orthorhombic ordered Hf1.5Ti0.5Ge (space group Fmm2)
functional: r2SCAN
softest optical mode frequency at q = 0 (negative if unstable): 94.66 1/cm